At the PET-OMAD-S (machine-learned potential) level, Nb7Au (Im-3m) shows an energy of mixing from Nb and Au in the Im-3m structure of -42.33 meV/atom, a Poisson's ratio (Hill average) of 0.359, a longitudinal speed of sound in a polycrystal of 4.785 km/s, a transverse speed of sound in a polycrystal of 2.243 km/s and an elastic Debye temperature of 290.4 K. At the LDA level, Au₇Nb (Im3̄m) (remark: doubtful: the cell and its end members may not have kept one structure) shows an energy of mixing from Nb and Au in the Im-3m structure of 151.1 meV/atom.